DFT results

Q: What does DFT-r2SCAN give for B₁₂Ni₇₁Ti₁₂Zr₅ metallic glass (remark: a learned potential made the glass; the density missed its lab check)?
A: The mean coordination by solid-angle shells is 11.950 and the mean bond length by solid-angle shells is 2.49 Å.

Q: What does HSE06+SOC give for conduction electrons in shimazakiite-4O (dicalcium diborate)?
A: The (S²σ/τ)_max at T = 300 K is 3.1 ×10¹⁰ W/(m K² s), the (S²σ/τ)_max at T = 600 K is 8.6 ×10¹⁰ W/(m K² s) and the (S²σ/τ)_max at T = 900 K is 15 ×10¹⁰ W/(m K² s).

Q: What does DFT-r2SCAN give for ZrPtAu (space group Cmcm, orthorhombic)?
A: The main component Vzz of the EFG tensor at Zr is -0.15 ×10²¹ V/m², the ηQ(Zr) is 0.43, the modulus of the zirconium nuclear quadrupole coupling e²Qq/h is 0.659 MHz, the position of the highest-frequency peak in the zirconium NQR spectrum is 0.191 MHz, the main component Vzz of the EFG tensor at Pt is -17.8 ×10²¹ V/m² and the ηQ(Pt) is 0.18.

Q: What does r2SCAN+rVV10 give for hexagonal GeSb4Te7 (space group P-3m1)?
A: The main component Vzz of the EFG tensor at Ge is 0.53 ×10²¹ V/m², the modulus of the germanium nuclear quadrupole coupling e²Qq/h is 2.51 MHz and the position of the highest-frequency peak in the germanium NQR spectrum is 0.419 MHz.

Task: estimate the r2SCANh result for FeV2O4 (space group Fd-3m).
Answer: E_form -2.48 eV atom⁻¹

Q: What does revPBE+D3 give for MgCu₂ Laves phase?
A: The sound velocity, longitudinal is 5.38 km s⁻¹, the transverse speed of sound is 2.84 km s⁻¹ and the Debye temperature TD is 397 K.
When it is measured, the Debye temperature is 336 K (C15, from elastic constants).

Task: estimate the r2SCAN with HSE06 band edges result for Si on Sb's site in LaSbO4 (space group P21/c) (in the growth that favours it most) (remark: further charges may be stable).
Answer: charge-state +1 formation energy (EF at the VB maximum) 0.91 eV

Q: What does DFT-r2SCAN give for the 197Au Mössbauer spectrum of BaPt₃AuGa (space group P6̄m2, hexagonal)?
A: The electric quadrupole splitting at the gold nucleus is -3.03 mm/s, the main component Vzz of the EFG tensor at Au is -28.5 ×10²¹ V/m² and the ηQ(Au) is 0.00.